Crystal  Case  Functional  Remark  Result
decomposition of surface-bound MoOCl4 to surface-bound MoOCl3 and Cl on Mo(110) with 23.2 coadsorbed B atoms per nm²  1.12 nm² of surface per periodic cell  rev-vdW-DF2  this method missed its lab check on clean surfaces' barriers  reverse activation barrier from the separately adsorbed products 2.27 eV; energy of the transition state relative to the gas-phase reactant -1.80 eV
the reaction CO* → C* + O* on Ru(10-15) precovered with 14.8 O per nm²  1.35 nm² cell  optB88-vdW//rev-vdW-DF2  the same calculation in rev-vdW-DF2 missed its lab check on clean surfaces' barriers; the surface itself rearranges; the layer rearranges into a higher form than its reference, and a lower one may exist; the barrier may be too high, as the path starts above the reactants' lowest state; the search may have missed a lower arrangement of the layer  reverse activation barrier from the separately adsorbed products 0.78 eV